Simulation summary

Ti substituting for Si at the metastable form of the coincidence interface of C54 TiSi2(001) with N-terminated wurtzite AlN(000-1), most stable site, one antisite atom per 0.79 nm², matched at 4:9 surface cells, rotated by 0.1°, AlN strained by 2.5% and 1.9%, with a the shortest axis and c the longest
functional: DFT-r2SCAN
remark: an idealized interface, with no sites tried inside the AlN; the clean interface may be only metastable
shortest Ti-N distance from the antisite atom: 2.03 Å
shortest Ti-Si distance from the antisite atom: 2.47 Å
shortest Ti-Ti distance from the antisite atom: 2.72 Å
Bader charge of the Ti antisite atom: 1.19 e
Hirshfeld magnetic moment of the Ti antisite atom: 0.48 μB
Voronoi volume of the Ti antisite atom: 16.6 Å³